{"formula": "SrCaBeN2", "sg": "P4/mmm, #123", "xc": "DFT-HSE06", "computed energy band gap [eV]": 1.74}
{"formula": "BaGeTeO6", "sg": "P312, #149", "xc": "r2SCAN, for one domain at 0 K", "magnitude of d_33 along [001] [pC/N]": 0.0}
{"formula": "cubic perovskite calcium stannate", "xc": "DFT-r2SCAN", "enthalpy of formation [eV/atom]": -2.33}
{"formula": "RbKPdTe2", "sg": "Imm2, #44", "xc": "r2SCAN, of the electrons alone, at long wavelengths", "birefringence": 1.377, "RI": 2.578}
{"formula": "ZrS3 (zirconium trisulfide)", "sg": "P21/m, #11", "xc": "DFT-r2SCAN", "remark": "without LO-TO splitting", "ω_max(Γ) [cm-1]": 541, "lab value": "highest zone-centre phonon 527 cm⁻¹ (298 K, Ag mode, Raman)"}
{"formula": "Rb2AgRhI6", "sg": "Fm-3m, #225", "xc": "r2SCAN+rVV10", "enthalpy of formation [eV/atom]": -0.82}
{"formula": "PbHfO3 (lead hafnate)", "sg": "P4/mbm, #127", "xc": "DFT-HSE06", "enthalpy of formation [eV/atom]": -2.55}
{"formula": "Ta2Nb", "sg": "I4/mmm, #139", "xc": "DFT-r2SCAN", "mean atomic volume [Å³/atom]": 18.0}